DFT results

DD-r2SCANH with spin-orbit coupling run on PbSc2S4 (space group Pnma) finished: energy by which the lowest direct gap exceeds the band gap with the DD-r2SCANH functional = 0.35 eV
HSE06 run on CsLiTl2F6 (space group F-43m) finished: computed E_gap = 4.54 eV
r2SCAN run on infinite-layer CaCuO₂ finished: crystal density = 4.85 g/cm³, cohesive energy per atom = 4.92 eV atom⁻¹
a study of an altermagnet's splitting in HSE06 (with r2SCAN+U's k-mesh correction) run on MoO₆Sr₂V (space group P2₁/c) (remark: from a coarse k-mesh) finished: average altermagnetic spin splitting (HSE06) = 0.139 eV
r2SCAN+rVV10 run on MgMn₂P₂ (space group P4̄m2) finished: crystal density = 3.37 g/cm³, energy above the convex hull of competing phases = 42 meV atom⁻¹, cohesive energy per atom = 3.79 eV atom⁻¹
PBE run on BeB2C2 (space group Pmmn) finished: net magnetization = 0.00 μB per atom
HSE06 run on Cl₆Li₃Sc (space group C2/m) finished: computed smallest direct band-gap energy E_g,dir = 5.36 eV
HSE06 run on CoO (space group P63/mmc) finished: computed smallest direct band-gap energy E_g,dir = 3.72 eV, crystal density = 6.46 g/cm³ [observed: CoO (cubic, Fm-3m): density = 6.45 g/cm³ (298 K)]
HSE06 run on As₂MnZn₂ (space group P3̄m1) finished: computed E_gap = 0.46 eV
HSE06 with spin-orbit coupling run on Ca₂IN (space group P6₃/mmc) finished: E_g (HSE06+SOC) = 3.22 eV, VBM spin splitting (HSE06) = 0.000 meV, α_R (VBM, HSE06) = 0.00 eV Å, HSE06 spin-splitting energy ΔE at the CBM = 0.000 meV, Rashba spin-orbit coupling parameter at the bottom of the conduction band in HSE06 = 0.00 eV Å, valence-band-edge valley splitting calculated with HSE06 = 0.000 meV
r2SCAN+rVV10 run on HfMn₃Mo₃ (space group P6̄m2) finished: E_f = 0.02 eV atom⁻¹
r2SCAN+U run on F₇LiMn₂Ni (space group P1̄) finished: E_f = -2.79 eV atom⁻¹